Relaxed structures from a DFT study of interstitial Na at the threading mixed (a+c) dislocation in AlN (P63mc)

They can include metastable forms and reference structures, such as a clean host or a free molecule. Learned potentials proposed many of the starting structures, and made any amorphous part.

The defect in the dipole's cell (Al336N336Na, charge +1), relaxed in r2SCAN:
673
Lattice="18.421 -18.8895 1.8583 18.7425 18.8895 -2.6399 0 0 9.9566" pbc="T T T"
N 13.591 11.778 -1.637
N 21.326 8.981 -1.517
N 22.916 11.654 -1.53
Al 27.481 7.237 -1.422
N 16.75 11.738 -1.406
N 19.866 11.692 -1.388
Al 25.942 9.856 -1.272
N 18.585 14.416 -1.164
N 21.619 14.375 -1.242
N 15.543 14.509 -1.171
Al 26.058 4.585 -1.065
Al 24.432 7.21 -1.088
Al 13.525 9.918 -1.14
Al 15.118 7.197 -0.992
Al 22.886 9.872 -0.991
Al 24.481 12.523 -1.007
Al 23.021 4.528 -0.86
Al 18.263 7.211 -0.876
Al 21.368 7.202 -0.91
Al 16.676 9.914 -0.905
Al 19.804 9.891 -0.868
N 20.441 17.105 -0.921
N 17.371 17.167 -0.865
Al 27.89 2.047 -0.792
Al 16.827 4.515 -0.802
Al 19.946 4.521 -0.779
Al 21.439 12.57 -0.79
Al 15.211 12.68 -0.829
Al 24.809 1.878 -0.71
Al 18.349 12.599 -0.733
Al 34.541 1.011 -0.571
Al 31.431 1.206 -0.61
Al 18.656 1.824 -0.597
Al 21.736 1.829 -0.631
Al 26.539 -0.711 -0.47
Al 29.529 -0.445 -0.513
Al 17.11 15.341 -0.474
Al 20.157 15.29 -0.515
N 31.863 4.665 -0.319
Al 18.963 18.021 -0.205
Al 9.447 0.459 -0.069
Al 33.407 3.699 -0.079
Al 27.9 -3.17 -0.005
N 7.096 4.415 -0.013
Al 6.571 0.786 0.069
Al 3.523 0.874 0.091
Al 13.167 -3.682 0.224
N 28.961 4.653 0.302
N 8.824 7.087 0.29
Al 5.436 3.54 0.398
N 10.384 9.867 0.423
N 10.375 4.271 0.476
N 27.43 7.253 0.457
N 8.732 -4.669 0.635
Al 8.623 3.434 0.604
N 25.899 9.883 0.612
Al 11.763 -6.376 0.7
Al 30.532 3.912 0.708
Al 7.184 6.201 0.695
N 11.963 7.109 0.656
N 7.183 -7.279 0.794
Al 30.523 -6.132 0.829
N 26.044 4.56 0.815
N 24.411 7.211 0.798
N 13.568 9.861 0.776
Al 29.006 6.411 0.869
N 15.14 7.168 0.922
N 22.859 9.888 0.9
N 24.427 12.564 0.88
Al 10.255 -9.024 0.968
Al 10.281 -3.87 0.999
N 13.672 4.411 0.961
N 23.031 4.512 1.032
Al 10.357 6.119 1.04
N 18.273 7.204 1.028
N 21.365 7.2 0.985
Al 27.47 9.009 1.033
N 16.683 9.915 1.007
N 19.794 9.901 1.031
N 30.968 -4.363 1.126
N 32.721 -1.575 1.069
N 27.944 1.956 1.093
N 16.85 4.49 1.105
N 19.964 4.506 1.12
N 21.4 12.599 1.106
N 15.214 12.668 1.081
Al 8.753 -6.415 1.203
N 5.854 -4.578 1.182
N 24.844 1.839 1.188
Al 11.94 8.955 1.196
N 18.329 12.62 1.171
N 29.546 -0.53 1.346
N 34.537 1.043 1.328
N 31.458 1.329 1.277
N 12.495 1.618 1.323
N 15.592 1.766 1.302
N 18.681 1.803 1.304
N 21.763 1.807 1.268
Al 25.977 6.348 1.295
Al 32.508 -3.42 1.411
N 26.585 -0.786 1.416
Al 27.611 3.748 1.369
Al 13.557 6.251 1.421
Al 24.415 8.984 1.372
Al 13.66 11.638 1.415
N 20.093 15.331 1.381
N 17.042 15.368 1.429
N 7.812 -1.967 1.505
N 17.406 -0.913 1.546
N 20.475 -0.9 1.495
N 23.54 -0.887 1.459
Al 12.152 3.443 1.536
Al 22.925 6.308 1.537
Al 15.111 8.976 1.49
N 4.761 -1.831 1.63
N 11.315 -1.329 1.626
N 14.334 -0.991 1.622
Al 24.598 3.646 1.618
Al 16.723 6.302 1.605
Al 19.841 6.309 1.636
Al 18.242 9.003 1.608
Al 21.346 8.986 1.566
Al 22.934 11.649 1.56
N 22.327 -14.387 1.719
N 19.211 -14.338 1.741
Al 7.41 -3.748 1.74
N 19.189 -3.61 1.72
N 22.249 -3.611 1.676
N 25.298 -3.584 1.685
N 28.246 -3.346 1.718
Al 34.332 -0.781 1.725
Al 15.312 3.583 1.712
Al 21.534 3.616 1.734
Al 16.75 11.711 1.664
Al 19.867 11.678 1.692
N 18.909 18.061 1.692
N 20.9 -6.32 1.839
N 16.144 -3.632 1.842
Al 31.318 -0.549 1.818
N 9.417 0.492 1.792
Al 26.449 1.038 1.838
Al 18.44 3.613 1.765
N 33.378 3.771 1.79
Al 21.603 14.355 1.844
N 16.147 -14.281 1.898
N 20.921 -11.691 1.867
N 24.069 -11.74 1.921
N 19.409 -9 1.94
N 22.524 -9.028 1.909
N 17.816 -6.312 1.937
N 24.011 -6.326 1.858
Al 20.253 0.912 1.946
Al 23.341 0.932 1.897
Al 29.618 1.432 1.93
Al 18.551 14.387 1.907
Al 15.442 14.46 1.89
Al 18.876 -17.968 1.995
N 17.823 -11.653 1.968
N 25.668 -9.038 2.027
N 27.168 -6.278 2.021
Al 4.442 -3.64 2.01
N 6.577 0.826 1.957
Al 14.116 0.837 2.001
N 3.537 0.903 1.989
Al 17.175 0.901 1.974
N 16.327 -8.988 2.116
N 13.14 -3.758 2.089
Al 22.039 -1.793 2.134
Al 25.118 -1.747 2.11
Al 28.207 -1.56 2.114
Al 33.058 1.986 2.07
Al 20.739 -15.293 2.232
N 14.758 -11.619 2.237
N 14.763 -6.346 2.168
Al 18.973 -1.8 2.178
Al 11.175 0.526 2.175
Al 17.351 17.131 2.206
Al 20.418 17.08 2.155
Al 17.671 -15.25 2.32
Al 20.741 -4.512 2.337
Al 23.806 -4.506 2.334
Al 15.92 -1.824 2.265
Al 9.493 -1.482 2.336
Al 6.371 -1.011 2.295
N 5.457 3.576 2.305
Al 22.464 -12.619 2.423
N 13.259 -8.98 2.435
Al 17.699 -4.511 2.428
Al 26.922 -4.425 2.399
Al 12.889 -1.97 2.388
Al 3.286 -0.917 2.372
Al 19.366 -12.582 2.454
Al 20.96 -9.91 2.496
Al 24.079 -9.939 2.535
Al 19.371 -7.208 2.499
Al 22.458 -7.224 2.456
Al 25.588 -7.21 2.542
N 8.643 3.448 2.497
N 30.396 3.684 2.471
Al 16.309 -12.543 2.641
Al 17.882 -9.887 2.607
N 11.711 -6.346 2.578
Al 14.699 -4.557 2.638
N 7.209 6.219 2.604
N 11.72 -11.604 2.653
Al 27.22 -9.975 2.724
Al 16.324 -7.211 2.674
Al 8.205 1.602 2.658
Al 5.13 1.748 2.675
Al 2.056 1.807 2.692
N 28.951 6.357 2.748
N 10.203 -9 2.848
Al 28.719 -7.219 2.841
N 30.444 -6.412 2.766
N 10.15 -3.656 2.769
Al 31.951 4.588 2.798
Al 14.828 -9.864 2.868
N 27.424 8.977 2.915
Al 13.289 -12.488 3.026
Al 13.287 -7.216 2.998
Al 30.784 -4.481 3
N 10.41 6.126 2.964
N 8.695 -6.361 3.081
Al 11.702 -4.559 3.097
Al 7.098 4.374 3.052
N 11.96 8.966 3.121
N 27.516 3.66 3.236
N 25.927 6.309 3.181
Al 11.784 -9.859 3.254
N 32.395 -3.411 3.313
N 13.582 6.247 3.332
N 24.378 8.964 3.259
N 13.614 11.731 3.308
Al 10.265 -7.252 3.445
N 12.135 3.454 3.429
Al 29.073 4.619 3.419
N 22.888 6.282 3.43
Al 8.787 7.069 3.357
N 15.111 9.004 3.404
N 22.916 11.653 3.448
N 24.541 3.598 3.508
N 16.715 6.297 3.51
N 19.817 6.295 3.535
N 18.236 9.009 3.51
N 21.326 8.98 3.461
Al 10.32 9.844 3.522
N 7.303 -3.659 3.604
N 34.281 -0.759 3.612
N 15.291 3.566 3.618
N 21.492 3.584 3.632
Al 10.409 4.295 3.56
Al 27.481 7.236 3.556
N 16.745 11.743 3.575
N 19.865 11.69 3.59
N 31.312 -0.587 3.695
N 26.414 0.97 3.74
N 18.409 3.59 3.668
Al 11.942 7.121 3.715
Al 25.941 9.855 3.707
N 21.618 14.372 3.735
Al 8.852 -4.626 3.756
N 20.216 0.878 3.847
N 23.302 0.891 3.798
N 29.557 1.311 3.819
N 18.58 14.407 3.806
N 15.474 14.503 3.807
N 18.886 -17.94 3.895
Al 7.232 -7.259 3.893
N 4.367 -3.591 3.9
N 14.09 0.802 3.895
N 17.143 0.868 3.872
Al 26.059 4.579 3.914
Al 24.433 7.208 3.89
Al 13.516 9.909 3.872
N 22.012 -1.826 4.034
N 25.104 -1.785 4.014
N 28.201 -1.644 4.005
N 11.155 0.557 4.048
N 33.036 2.031 3.953
Al 13.647 4.455 4.023
Al 15.117 7.191 3.994
Al 22.886 9.871 3.988
Al 24.48 12.522 3.972
N 20.752 -15.266 4.134
N 18.938 -1.834 4.076
Al 32.691 -1.676 4.109
Al 23.023 4.524 4.119
Al 18.263 7.211 4.104
Al 21.368 7.201 4.069
Al 16.676 9.912 4.074
Al 19.805 9.889 4.112
N 20.44 17.103 4.056
N 17.368 17.164 4.113
N 17.67 -15.222 4.213
N 20.717 -4.536 4.234
N 23.806 -4.527 4.236
N 15.881 -1.864 4.16
N 9.436 -1.374 4.236
N 6.31 -0.953 4.196
Al 27.897 2.024 4.192
Al 16.827 4.514 4.178
Al 19.947 4.52 4.199
Al 15.192 12.648 4.159
Al 18.35 12.592 4.25
Al 21.439 12.568 4.189
N 19.361 -12.564 4.349
N 22.474 -12.596 4.325
Al 5.867 -4.598 4.283
N 17.657 -4.542 4.32
N 26.919 -4.463 4.305
N 12.87 -2.026 4.265
N 3.226 -0.868 4.271
Al 21.74 1.827 4.346
Al 24.819 1.864 4.267
N 20.952 -9.903 4.395
N 24.085 -9.933 4.441
N 19.344 -7.219 4.394
N 22.445 -7.23 4.358
Al 34.524 0.99 4.388
Al 31.434 1.196 4.366
Al 12.497 1.684 4.394
Al 15.575 1.797 4.378
Al 18.658 1.823 4.382
N 16.288 -12.522 4.527
N 17.858 -9.882 4.498
N 25.58 -7.224 4.453
N 14.636 -4.595 4.52
Al 23.525 -0.864 4.536
Al 26.584 -0.771 4.515
Al 29.578 -0.509 4.454
N 8.154 1.672 4.548
Al 17.138 15.337 4.508
Al 20.159 15.288 4.463
Al 17.404 -17.03 4.62
N 27.233 -9.989 4.644
N 16.278 -7.227 4.562
Al 7.758 -2.041 4.607
Al 17.39 -0.89 4.625
Al 20.456 -0.882 4.574
N 2.009 1.85 4.59
N 5.088 1.798 4.572
N 28.662 -7.262 4.732
Al 28.388 -3.408 4.73
Al 4.731 -1.862 4.709
Al 11.288 -1.208 4.724
Al 14.321 -0.949 4.7
N 31.87 4.67 4.661
Al 19.248 -14.371 4.825
Al 22.347 -14.416 4.795
N 14.786 -9.875 4.753
N 30.038 -4.459 4.79
Al 19.177 -3.594 4.801
Al 22.235 -3.592 4.754
Al 25.31 -3.553 4.765
Al 18.97 18.022 4.774
N 13.238 -12.52 4.903
Al 20.934 -11.704 4.946
N 13.228 -7.246 4.881
Al 20.886 -6.309 4.918
Al 23.981 -6.315 4.931
Al 16.143 -3.608 4.929
Al 9.447 0.46 4.91
Al 33.41 3.695 4.899
Al 16.207 -14.316 4.99
Al 24.061 -11.754 4.991
Al 19.417 -8.997 5.022
Al 22.514 -9.026 4.984
Al 17.818 -6.301 5.021
N 11.616 -4.64 4.963
Al 6.57 0.787 5.047
N 7.1 4.42 4.968
Al 17.858 -11.666 5.055
N 11.735 -9.888 5.134
Al 25.64 -9.043 5.089
Al 30.301 -6.405 5.117
Al 27.093 -6.272 5.076
Al 3.521 0.875 5.07
Al 16.353 -8.987 5.205
Al 13.168 -3.682 5.202
Al 14.811 -11.641 5.331
N 10.205 -7.287 5.323
Al 14.783 -6.326 5.263
N 28.957 4.66 5.279
N 8.829 7.106 5.276
Al 5.437 3.543 5.377
N 27.428 7.255 5.435
N 10.385 9.924 5.439
Al 13.302 -8.992 5.531
N 10.377 4.279 5.457
N 8.731 -4.67 5.614
Al 8.625 3.439 5.585
N 11.963 7.131 5.632
N 25.898 9.883 5.591
Al 11.763 -6.377 5.678
Al 30.531 3.926 5.677
Al 7.189 6.21 5.677
Al 11.78 -11.631 5.751
N 7.183 -7.279 5.772
N 26.043 4.561 5.793
Al 29.005 6.416 5.848
N 24.41 7.212 5.776
N 13.516 9.979 5.782
Al 10.254 -9.025 5.946
N 13.671 4.421 5.939
N 15.124 7.201 5.903
N 22.857 9.888 5.879
N 24.426 12.564 5.858
Al 10.281 -3.871 5.977
N 32.724 -1.513 6.016
N 23.03 4.512 6.01
Al 10.36 6.131 6.019
N 18.269 7.211 6.006
N 21.363 7.202 5.963
Al 27.47 9.01 6.012
N 16.676 9.93 5.978
N 19.79 9.903 6.01
N 27.945 1.956 6.077
N 16.845 4.5 6.084
N 19.962 4.509 6.098
N 21.396 12.599 6.085
N 15.177 12.696 6.064
Al 8.752 -6.416 6.182
N 5.853 -4.578 6.161
N 21.763 1.809 6.246
N 24.844 1.837 6.165
Al 11.934 8.982 6.183
N 18.317 12.624 6.152
N 29.565 -0.551 6.33
N 34.545 1.063 6.292
N 31.466 1.324 6.265
N 12.496 1.621 6.3
N 15.592 1.77 6.28
N 18.68 1.806 6.282
Al 27.611 3.751 6.343
Al 25.976 6.349 6.273
Al 24.414 8.985 6.35
N 23.541 -0.884 6.435
N 26.589 -0.799 6.406
Al 13.553 6.265 6.401
Al 13.506 11.838 6.381
N 20.096 15.33 6.358
N 17.058 15.376 6.395
N 17.355 -16.992 6.513
Al 32.752 -3.241 6.526
N 7.812 -1.967 6.484
N 17.407 -0.912 6.524
N 20.476 -0.899 6.472
Al 12.152 3.448 6.514
Al 22.924 6.309 6.515
Al 15.085 9.03 6.461
Al 21.342 8.987 6.545
Al 22.932 11.649 6.539
Al 29.843 -4.47 6.622
N 4.761 -1.832 6.608
N 11.316 -1.327 6.605
N 14.335 -0.989 6.6
Al 24.597 3.646 6.594
Al 16.713 6.317 6.581
Al 19.837 6.313 6.614
Al 18.233 9.011 6.586
Al 16.721 11.72 6.644
N 22.327 -14.386 6.698
N 19.209 -14.34 6.72
Al 7.41 -3.748 6.718
N 19.192 -3.609 6.697
N 22.256 -3.606 6.652
N 25.329 -3.567 6.668
N 28.372 -3.403 6.701
Al 34.358 -0.74 6.692
Al 15.31 3.588 6.69
Al 18.437 3.618 6.743
Al 21.533 3.618 6.712
Al 19.859 11.68 6.671
N 18.92 18.065 6.668
N 20.922 -11.691 6.845
N 20.903 -6.319 6.819
N 24.018 -6.322 6.839
N 16.145 -3.632 6.82
Al 31.322 -0.524 6.815
N 9.418 0.493 6.771
Al 26.449 1.036 6.804
N 33.38 3.774 6.77
Al 21.605 14.355 6.823
N 16.147 -14.281 6.876
N 17.824 -11.653 6.947
N 24.071 -11.736 6.9
N 19.41 -8.999 6.918
N 22.526 -9.025 6.887
N 17.817 -6.312 6.915
N 6.578 0.827 6.936
Al 20.252 0.914 6.924
Al 23.339 0.934 6.873
Al 29.622 1.45 6.897
Al 18.556 14.389 6.896
Al 15.457 14.465 6.903
Al 18.871 -17.971 6.972
N 25.674 -9.026 7.002
N 27.162 -6.24 6.99
Al 4.442 -3.641 6.988
Al 28.197 -1.56 7.035
Al 14.116 0.839 6.978
N 3.538 0.903 6.967
Al 17.175 0.903 6.952
Al 33.065 1.991 7.048
N 16.328 -8.988 7.094
N 14.764 -6.345 7.146
N 13.141 -3.757 7.067
Al 22.038 -1.79 7.109
Al 25.11 -1.738 7.086
Al 20.423 17.079 7.135
Al 20.739 -15.293 7.21
N 14.76 -11.617 7.215
N 30.326 -6.127 7.231
Al 15.921 -1.823 7.243
Al 18.974 -1.799 7.156
Al 11.175 0.528 7.153
Al 17.368 17.137 7.189
Al 17.668 -15.255 7.295
Al 20.744 -4.51 7.313
Al 23.812 -4.501 7.294
Al 9.494 -1.482 7.314
Al 6.371 -1.01 7.273
N 5.46 3.58 7.283
Al 19.366 -12.583 7.431
Al 22.466 -12.617 7.401
N 13.259 -8.98 7.414
Al 22.463 -7.221 7.435
Al 17.7 -4.51 7.406
Al 26.891 -4.412 7.362
Al 12.889 -1.969 7.365
Al 3.287 -0.917 7.35
N 30.396 3.681 7.438
Al 20.962 -9.909 7.474
Al 24.084 -9.933 7.512
Al 19.373 -7.208 7.477
Al 25.601 -7.2 7.527
N 8.646 3.451 7.477
Al 16.31 -12.544 7.619
N 11.721 -11.603 7.631
Al 17.883 -9.887 7.585
N 11.712 -6.345 7.556
Al 14.7 -4.556 7.616
Al 8.205 1.604 7.636
N 7.219 6.233 7.585
Al 27.223 -9.947 7.721
Al 16.325 -7.21 7.653
N 10.151 -3.656 7.747
Al 5.131 1.75 7.652
Al 2.058 1.808 7.67
N 28.953 6.359 7.727
Al 14.829 -9.862 7.846
N 10.203 -8.999 7.826
Al 28.779 -7.102 7.794
Al 31.949 4.587 7.774
N 10.415 6.134 7.94
N 27.425 8.978 7.893
Al 13.292 -12.484 8.004
Al 13.288 -7.215 7.976
Al 7.102 4.381 8.03
N 8.695 -6.361 8.06
Al 11.703 -4.558 8.075
N 11.978 8.969 8.095
Al 11.784 -9.858 8.232
N 27.516 3.673 8.209
N 25.927 6.312 8.158
N 24.378 8.966 8.238
N 32.511 -3.287 8.288
N 13.582 6.25 8.311
Al 8.802 7.091 8.333
Al 10.265 -7.252 8.423
N 12.135 3.457 8.405
Al 29.078 4.622 8.397
N 22.887 6.284 8.408
N 15.12 9.011 8.365
N 24.539 3.605 8.484
Al 10.409 4.299 8.536
N 16.715 6.299 8.485
N 19.817 6.295 8.513
N 18.236 9.01 8.489
Al 10.384 9.928 8.472
N 7.304 -3.66 8.582
N 34.322 -0.712 8.582
N 15.291 3.567 8.596
N 18.408 3.591 8.646
N 21.491 3.585 8.61
Al 8.853 -4.626 8.734
N 31.294 -0.608 8.705
N 26.404 0.998 8.706
Al 11.943 7.127 8.695
N 20.214 0.879 8.824
N 23.299 0.894 8.775
N 29.552 1.332 8.784
N 18.886 -17.94 8.872
Al 7.231 -7.259 8.871
N 4.367 -3.591 8.877
N 28.171 -1.618 8.946
N 14.09 0.803 8.873
N 17.142 0.868 8.85
N 33.039 2.028 8.932
N 22.004 -1.827 9.011
N 25.09 -1.78 8.995
N 11.155 0.557 9.026
Al 13.646 4.457 9.001
N 20.754 -15.265 9.112
N 15.88 -1.864 9.138
N 18.934 -1.834 9.054
Al 32.771 -1.584 9.134
N 17.672 -15.218 9.189
N 20.704 -4.539 9.21
N 23.765 -4.54 9.195
Na 30.501 -3.21 9.229
N 12.87 -2.026 9.243
N 9.436 -1.375 9.214
N 6.311 -0.953 9.174
N 3.23 -0.869 9.248
N 19.363 -12.563 9.327
N 22.478 -12.593 9.303
N 22.455 -7.233 9.337
Al 5.867 -4.598 9.261
N 17.653 -4.543 9.297
N 26.852 -4.452 9.253
N 20.956 -9.902 9.373
N 24.098 -9.924 9.419
N 19.346 -7.22 9.372
N 25.627 -7.207 9.44
Al 12.497 1.686 9.372
Al 15.574 1.798 9.356
N 16.289 -12.521 9.505
N 17.859 -9.882 9.476
N 16.279 -7.228 9.541
N 14.635 -4.595 9.498
Al 23.508 -0.858 9.521
N 8.154 1.671 9.526
N 5.089 1.797 9.55
Al 17.41 -17.022 9.597
N 27.265 -9.94 9.632
Al 7.758 -2.042 9.585
Al 17.388 -0.889 9.603
Al 20.45 -0.881 9.553
N 2.012 1.851 9.567
N 14.786 -9.875 9.731
N 28.878 -7.056 9.746
Al 22.212 -3.595 9.734
Al 4.733 -1.863 9.688
Al 11.288 -1.208 9.701
Al 14.32 -0.948 9.678
Al 19.25 -14.369 9.803
Al 22.349 -14.414 9.773
Al 19.17 -3.595 9.78
Al 25.211 -3.559 9.75
N 13.237 -12.52 9.882
Al 20.936 -11.703 9.924
N 13.228 -7.246 9.859
Al 20.889 -6.311 9.895
Al 23.994 -6.319 9.91
N 11.615 -4.64 9.941
Al 16.141 -3.608 9.908
Al 16.209 -14.314 9.968
Al 17.859 -11.665 10.033
Al 24.065 -11.748 9.969
Al 19.419 -8.998 10
Al 22.518 -9.027 9.962
Al 17.819 -6.301 9.999
N 11.735 -9.887 10.112
Al 25.654 -9.03 10.075
Al 27.165 -6.248 10.073
Al 16.353 -8.987 10.184
Al 14.784 -6.326 10.241
Al 14.812 -11.641 10.31
N 10.205 -7.286 10.301
Al 13.303 -8.991 10.509
Al 11.781 -11.629 10.73
N 17.364 -16.982 11.493
